Crystal & Space group & System & Method & Remark & Average ε_∞ & Zero-frequency electronic refractive index (directional average) & observed \\
\hline
chalcopyrite zinc germanium diphosphide & - & -1.5% (001) biaxial strain & HLE16 & - & 9.014 & 3.002 & unstrained ZnGeP2 (chalcopyrite, I-42d): electronic permittivity = 10.07, refractive index = 3.09 \\
orthorhombic Rb₂Mg₃GeP₄ & C222, #21 & - & DFT (PBEsol) & doubtful & 6.930 & 2.632 & - \\
monoclinic Li₂BiSbSe₄ & P2/m, #10 & - & r2SCAN meta-GGA & doubtful & 11.43 & 3.381 & - \\
wurtzite-stannite Ag₂ZnSiS₄ & - & +2% (001) biaxial strain & DFT (PBEsol) & doubtful & 6.750 & 2.598 & - \\
monoclinic GaAl₂BAs₄ & Pm, #6 & - & DFT (PBEsol) & doubtful & 11.45 & 3.384 & - \\
tetragonal InGa₂Al₂As₅ & I-4m2, #119 & - & DFT (PBEsol) & doubtful & 13.18 & 3.631 & - \\
Al2GeSe & I-42d & +2% biaxial strain in the (001) plane & DFT (PBEsol) & doubtful & 11.22 & 3.349 & - \\
orthorhombic CsBa₂TaO₅ & Immm, #71 & - & r²SCAN+D3(BJ)-ATM & - & 3.989 & 1.997 & - \\